Computed values

We ran r²SCAN on Rb2Li2HgCdS4 (space group P-4m2, tetragonal) and found that its net moment is 0.00 μB/atom.